{"formula": "C40 titanium disilicide", "sg": "P6_222", "xc": "DFT-PBEsol", "thermal pressure coefficient at 300 K (PBEsol) [MPa/K]": 4.14}
{"formula": "TlAlTe2", "sg": "I-42d", "xc": "r2SCAN+rVV10", "formation enthalpy [eV atom⁻¹]": -0.47}
{"formula": "SbBO4", "sg": "I4_1/amd", "xc": "DFT-r2SCAN", "total magnetic moment per atom [μ_B/atom]": 0.00}
{"formula": "Ba3Ta2S8", "sg": "P2/m", "xc": "the Wannier-Mott model (on r2SCAN's masses and permittivity)", "effective Bohr radius of the Mott-Wannier exciton [Å]": 9.8, "Wannier-Mott exciton binding energy [eV]": 0.105}
{"formula": "YPd2Al", "sg": "Fm-3m", "xc": "DFT-PBEsol", "volume [Å^3/atom]": 17.5}
{"formula": "MgCoH3", "sg": "Pm-3m", "xc": "DFT-PBEsol", "total magnetic moment per atom [μ_B/atom]": 0.00}
{"formula": "ScRh5P", "sg": "P4/mmm", "xc": "DFT-r2SCAN", "mass density [g/cm3]": 9.66, "energy above the convex hull of competing phases [meV/atom]": 66, "E_coh per atom [eV atom⁻¹]": 5.62, "N(EF) [per eV per atom]": 0.70}
{"formula": "NaMg(HCO2)3", "sg": "P2_13", "xc": "DFT-r2SCAN", "total magnetic moment per atom [μ_B/atom]": 0.00}
{"formula": "GeNb2Te4", "sg": "P2_1/c", "case": "orbitals: Ge Nb Te", "xc": "r2SCAN+rVV10", "relative Te-p weight at the valence band edge of the isolated layer [%]": 21, "Ge s contribution to the monolayer conduction band minimum [%]": 4, "relative Ge-p weight at the conduction band edge of the isolated layer [%]": 5, "Nb s contribution to the monolayer conduction band minimum [%]": 1, "Nb d-projected weight of the lowest unoccupied states in a free-standing layer [%]": 45, "Te s contribution to the monolayer conduction band minimum [%]": 0.0}
{"formula": "ZrRh3B", "sg": "Pm-3m", "xc": "DFT-r2SCAN", "volume [Å^3/atom]": 13.9}
{"formula": "La2O2Se", "sg": "P-3m1", "xc": "r2SCAN+rVV10", "calculated band-gap energy [eV]": 2.72}
{"formula": "Pb4SeBr6", "sg": "Imm2", "xc": "r2SCAN+rVV10", "volume [Å^3/atom]": 30.6}
{"formula": "LuMgNiAl3", "sg": "Cmcm", "xc": "DFT-r2SCAN", "ρ(300 K) for 8 nm × 8 nm wire from r2SCAN [μΩ·cm]": 17.0}
{"formula": "Zn2(TeO3)Cl2", "sg": "P2_1/m", "xc": "r2SCAN+rVV10", "formation enthalpy [eV atom⁻¹]": -1.39}
{"formula": "Zn2AlAsSe2", "sg": "Imm2", "xc": "DFT-HSE06", "calculated smallest valence-to-conduction band separation at the same k-point [eV]": 2.53}
{"formula": "SrLuPt2P2", "sg": "P-3m1", "xc": "r2SCAN, for the best-conducting or the mean polarisation", "remark": "above a zero of ε1 at 0.89 eV that is too damped to count", "energy of the lowest-lying plasmon mode for the most conducting or the mean polarization [eV]": 16.09}
{"formula": "CsPH2", "sg": "Amm2", "xc": "r2SCAN+rVV10", "formation enthalpy [eV atom⁻¹]": -0.40}
{"formula": "Ba2BiScO5", "sg": "I4mm", "xc": "mBJ", "calculated TB-mBJ direct–fundamental bandgap difference ΔEg [eV]": 0.42}
{"formula": "kesterite-type copper magnesium tin sulfide", "xc": "DFT-r2SCAN", "mass density [g/cm3]": 4.04, "E_coh per atom [eV atom⁻¹]": 3.79}
{"formula": "thallium antimony disulfide (TlSbS2)", "sg": "R3", "xc": "r2SCAN+rVV10", "formation enthalpy [eV atom⁻¹]": -0.38}
{"formula": "V3GeC", "sg": "Cmcm", "xc": "DFT-r2SCAN", "solar absorptivity of a planar surface [%]": 42, "plasmonic quality factor −ε1/ε2 at 532 nm": 0.00, "optical reflectivity at a wavelength of 532 nm [%]": 51, "visible light transmission (VLT) at 10 nm film thickness [%]": 25, "ΔR between polarizations at 532 nm [points]": 6, "ratio of the second-largest to the largest principal plasma energy": 0.66}
{"formula": "CdSeO3", "sg": "Pnma", "case": "temperature: 300", "xc": "Boltzmann equation in PET-MAD, on a structure that the potential relaxed and DFT didn't", "direction-averaged lattice thermal conductivity at 300 K from the phonon BTE with a machine-learning interatomic potential [W m⁻¹ K⁻¹]": 3.70, "largest eigenvalue of the κl tensor at 300 K (MLIP + BTE) [W m⁻¹ K⁻¹]": 4.21, "MLIP-BTE phonon thermal conductivity at 300 K, minimised over all directions [W m⁻¹ K⁻¹]": 3.18, "max/min LTC anisotropy at 300 K (MLIP-BTE)": 1.33, "mean lattice contribution to the thermal conductivity at 300 K with all elements monoisotopic (Boltzmann equation, machine-learnt potential) [W m⁻¹ K⁻¹]": 3.73, "mean ratio of phonon linewidth to phonon frequency at 300 K from the Boltzmann equation with MLIP force constants [%]": 3.4}
{"formula": "LiRh4AlGe2", "sg": "R-3m", "xc": "DFT-r2SCAN", "volume [Å^3/atom]": 13.1}
{"formula": "Ni3SnBiS2", "sg": "R-3m", "xc": "DFT-PBEsol", "phonon-limited resistivity along the most conductive direction at 300 K [μΩ·cm]": 16.98, "electrical resistivity anisotropy ratio (max/min)": 1.08, "phonon-limited electrical resistivity at 77 K from the Ziman formula [μΩ·cm]": 3.27, "phonon-limited (1/ρ)(dρ/dT) at T = 300 K [% per K]": 0.36, "electron momentum relaxation time at 300 K (Drude model) [fs]": 16.4, "Drude plasma frequency ωp from PBEsol [eV]": 4.09}
{"formula": "Mo2Sb3O9(BO3)", "sg": "P1", "xc": "DFT-HSE06", "calculated band-gap energy [eV]": 3.09}
{"formula": "TbCdBiTe", "sg": "P3m1", "xc": "DFT-r2SCAN", "mass density [g/cm3]": 7.42, "energy above the convex hull of competing phases [meV/atom]": 69}
{"formula": "yttrium metaborate (YB3O6)", "sg": "C2", "xc": "DFT-r2SCAN", "mass density [g/cm3]": 3.05, "energy above the convex hull of competing phases [meV/atom]": 37, "E_coh per atom [eV atom⁻¹]": 6.90}
{"formula": "RbKSn2O3", "sg": "R-3m", "xc": "DFT-HSE06", "calculated band-gap energy [eV]": 1.73}
{"formula": "W(BO3)2", "sg": "P-3", "xc": "r2SCAN+rVV10", "lowest optical phonon frequency [cm-1]": 150, "maximum zone-center phonon frequency with LO-TO splitting [cm-1]": 1463, "total width of the hyperbolic bands [cm-1]": 415}
{"formula": "LaCuSb2", "sg": "P4/nmm", "xc": "r2SCAN+rVV10", "minimum directional plasma frequency [eV]": 1.57, "ωp (maximum over directions) [eV]": 5.82, "square root of the Fermi-surface average of v_F² [10⁵ m/s]": 7.86, "resistivity–mean free path product [10⁻¹⁶ Ω m²]": 20.7, "product of bulk resistivity and mean free path along the most favourable axis [10⁻¹⁶ Ω m²]": 15.0, "ρ0λ along the worst transport axis [10⁻¹⁶ Ω m²]": 84.4}
{"formula": "LaCuTeS", "sg": "P21/c", "xc": "r2SCAN+rVV10", "calculated smallest valence-to-conduction band separation at the same k-point [eV]": 0.65}
{"formula": "NaLaTa2O7", "sg": "I-4m2", "xc": "r2SCAN, for one domain at 0 K", "abs(d33) [pC/N]": 0.0}